Calculated properties

crystal, symmetry, case, method, computed band gap [eV]
AgCuIn2S4, I-4, at 4 GPa, r²SCAN, 0.58